{"formula": "monoclinic ZrO2", "sg": "P21/c", "case": "Se on O's site, charge -1, spin 1/2, on the O site with 3 Zr at a mean 2.09 Å, about C1 symmetry, nucleus: Zr with 6 O at 2.14 to 2.27 Å and 1 Se at 2.49 Å, with the most spin", "xc": "PBEsol on HSE06 geometries", "remark": "hardly checked against measurements for such a metal; much of the isotropic part may be the PAW potential's error; the isotropic part is numerically unsure by about 3 MHz; the orbital term is left out, and may be large; the isotropic part lacks core polarization", "⁹¹Zr Fermi contact term A_iso [MHz]": 31.5}
{"formula": "ordered Hf₀.₅Zr₀.₅O₂", "sg": "Pc", "case": "point defect Co_Hf, polar orthorhombic phase, Hf and Zr in alternate (001) planes, charge 0, spin 5/2, about C1 symmetry, nucleus: Zr with 7 O at 2.05 to 2.29 Å, 3.65 Å from the atom with the most spin", "xc": "HSE", "remark": "hardly checked against measurements for such a metal; a lower, rearranged state exists; the isotropic part is numerically unsure by about 3 MHz; the isotropic part lacks core polarization", "⁹¹Zr Fermi contact term A_iso [MHz]": -2.26}